Pt7Ni2 (P-31m, no. 162), at 5 GPa by vdW-DF-cx → calculated energy band gap 0.00 eV
rutile SnO2 (P4_2/mnm, no. 136), +3.6% biaxial strain in the (110) plane, other dimensions held by DFT (PBEsol) (remark: doubtful: the gap is so narrow that the bands may be crossed or inverted) → calculated energy band gap 0.05 eV [experiment: unstrained SnO2 (P42/mnm): band gap = 3.62 eV (300 K)]